Simulation summary

Calculations on K4FeP2S8 (P-1, triclinic) with r2SCAN+rVV10 yield an electron band mass of 3.70 mₑ.

With r2SCAN+rVV10, we obtain for Sr3CaN2I2 (Cm, monoclinic) an electron band mass of 0.53 mₑ.

Calculations on TmP5O14 (C2/c, monoclinic) with r²SCAN yield an electron band mass of 0.55 mₑ.

With r2SCAN+U, we obtain for BaMn(AsO4)2 (C2/m) an electron band mass of 15.00 mₑ.